Simulation summary

HSE06 run on MgSO4 [I-4], V substituting for S, 1 in 4 finished: computed widest gap near the Fermi level = 4.310 eV, computed gap between filled and empty levels = 0.944 eV, net spin moment of the cell = 1 μB, largest spin moment on one atom = 0.265 μB
r²SCAN+D4 run on Cd2Zn5S6Te [R3m], neutral vacancy on the Zn sublattice (VZn) (site 2 of 5), 42-atom supercell (remark: doubtful: the moment doesn't fit the electron count, so bands are partly filled on this k-mesh) finished: computed widest gap near the Fermi level = 1.021 eV, computed gap between filled and empty levels = 0.000 eV
DD-r²SCANH run on Ruddlesden-Popper Ba2ZrO4 [I4/mmm], Ca-on-Zr substitution (CaZr), site fraction 1/5 finished: computed widest gap near the Fermi level = 3.379 eV, computed gap between filled and empty levels = 1.479 eV, net spin moment of the cell = 2 μB, largest spin moment on one atom = 0.733 μB
DSH run on Ge11Si [P1] finished: computed widest gap near the Fermi level = 0.779 eV, computed gap between filled and empty levels = 0.779 eV
DD-r²SCANH run on red lead (Pb3O4) [Pbam] finished: computed widest gap near the Fermi level = 2.307 eV, computed gap between filled and empty levels = 2.307 eV; vs observed: Pb3O4 (red lead, P42/mbc): band gap = 2.25 eV
HSE06 run on stannite-type copper cadmium tin selenide (remark: doubtful) finished: computed widest gap near the Fermi level = 0.608 eV; vs observed: band gap = 0.9 eV (stannite, 298 K)
HSE12s run on BaV2P4O14 [P-1], Ti substituting for V, 1 in 4 (remark: doubtful) finished: computed widest gap near the Fermi level = 2.505 eV
HSE06 run on BaMg2As2O8 [R-3] finished: computed widest gap near the Fermi level = 5.868 eV, computed gap between filled and empty levels = 5.868 eV
HSE12 run on Zn2Sn2NAs3 [C2], P-on-As substitution (PAs) (site 1 of 2), site fraction 1/12 finished: computed widest gap near the Fermi level = 0.647 eV, computed gap between filled and empty levels = 0.647 eV
PBEsol run on Na2YbCdSb2 [Pmc2_1] (remark: 4f levels left out) finished: computed widest gap near the Fermi level = 0.334 eV
WC run on MgCdZn6O8 [P3m1], neutral Cd antisite on the Zn site (CdZn) (site 2 of 2), 32-atom supercell finished: computed widest gap near the Fermi level = 0.719 eV, computed gap between filled and empty levels = 0.719 eV
BEEF-vdW run on LiSc2NbO6 [R3] finished: computed widest gap near the Fermi level = 3.945 eV, computed gap between filled and empty levels = 3.945 eV